First-principles data

formula	symmetry	case	functional	remark	result
monoclinic P2 Rb3 S8 Sm1	P2₁, no. 4	(102̄) surface plane, S-terminated, with 2 S beneath, from the bulk band edges	r2SCAN+rVV10	4f levels left out	electron affinity (EA) 2.74 eV
rhombohedral Cu1 Ir2 Sc4	R3̄m, no. 166	(0001) surface plane, Sc-terminated, with Ir beneath	r2SCAN	-	half the trace of the surface stress tensor (tensile positive) 2.7 N/m
tetragonal In2 La1 Pd4	I4/mmm, no. 139	(101) surface plane, terminated by a half layer of La, with In beneath	r2SCAN	-	surface energy per unit area 1.15 J/m²
trigonal Bi4 Ge1 Te7	P3̄m1, no. 164	bismuth vacancy (V_Bi), Wyckoff 2d, x = 1/3, y = 2/3, z = 0.15	HSE06	-	(-3/+1) thermodynamic transition level above the valence band edge 0.28 eV; (-3/+1) thermodynamic transition level below the conduction band edge 0.67 eV
orthorhombic Bi1 Mg2 O6 P1	Pnma, no. 62	tin substitutional on bismuth (Sn_Bi)	r2SCAN with HSE06 band edges	-	unpaired electron number in the q = +1 state 0.00; unpaired electron number in the q = 0 state 1; unpaired electron number in the q = -1 state 0.00
CdZnSe2	Pmn21	(010) surface, ending in CdSe over CdSe, from the bulk band edges	r2SCAN+rVV10	-	ionisation energy 5.84 eV
pseudowollastonite-type BaGeO3	C2/c	Cl on O's site, site 8f at 0.22 0.41 0.39	HSE06	-	(-1/+1) thermodynamic transition level above the valence band edge 3.35 eV; (-1/+1) thermodynamic transition level below the conduction band edge 2.07 eV
tetragonal Co4 Ni1	I4/m, no. 87	(121) surface plane, Co4 Ni1-terminated, with Co4 Ni1 beneath	r2SCAN	-	half the trace of the surface stress tensor (tensile positive) 2.3 N/m